Computed values

With PBEsol, we obtain for SrNi2Ge (No. 166) a formation energy of -0.43 eV/atom.
Calculations on Ti4Ga5Sn (No. 83) with MACE-MPA-0 (machine-learned potential) (remark: without LO-TO splitting) yield a highest Γ-point phonon frequency of 233 cm-1.
When CdS (P63mc) is measured, the electron affinity is 4.5 eV (approximate value). With BEEF-vdW, we obtain for cadmium(II) sulfide(001) (No. 136) (10.4 Å slab) an EA of 4.55 eV.
Calculations on ordered ScTe0.5Se0.5 (No. 194) with LDA yield a DOS within ~0.4 eV of E_F of 0.479 states/eV per atom.